According to PET-MAD-S 1.6 (machine-learned potential), orthorhombic Al5NP4 (Imm2) has a transverse speed of sound in a polycrystal of 4.834 km/s and an elastic Debye temperature of 608.2 K.
According to SevenNet-l3i5 (machine-learned potential), tetragonal N2Nb2TaVZr2 (I4mm) has a transverse speed of sound in a polycrystal of 2.677 km/s and an elastic Debye temperature of 362.8 K.
According to PET-MAD-S 1.6 (machine-learned potential), monoclinic AlGaSe3 (Cc) has a transverse speed of sound in a polycrystal of 2.141 km/s and an elastic Debye temperature of 233.1 K.
At the PBEsol level, monoclinic Co2Cs4F2S3Se (Cm) shows a transverse speed of sound in a polycrystal of 2.306 km/s and an elastic Debye temperature of 274.1 K.
According to SevenNet-0 (machine-learned potential), orthorhombic AlCu3Ti2W10 (Fmm2) has a transverse speed of sound in a polycrystal of 2.514 km/s and an elastic Debye temperature of 340.4 K.
At the MACE-MPA-0 (machine-learned potential) level, orthorhombic CsNa2S2Se2Ta (Fmm2) shows a transverse speed of sound in a polycrystal of 1.451 km/s and an elastic Debye temperature of 150.9 K.
According to MACE-MPA-0 (machine-learned potential), monoclinic Mg2SSe4TeZn4 (Cm) has a transverse speed of sound in a polycrystal of 2.218 km/s and an elastic Debye temperature of 252.1 K.
At the PET-MAD-S 1.6 (machine-learned potential) level, orthorhombic GeNb2Si2TaTi3 (Amm2) shows a transverse speed of sound in a polycrystal of 3.450 km/s and an elastic Debye temperature of 453.8 K.